Calculated properties

1. cubic Cu (Fm-3m), Ag randomly substituted for Cu, 25.0 per 100 lattice sites: DFT (PBEsol) typical nearest-neighbour Ag–Ag separation 2.68 Å, typical nearest-neighbor distance from Ag to Cu 2.57 Å, typical nearest-neighbour Cu–Cu separation 2.49 Å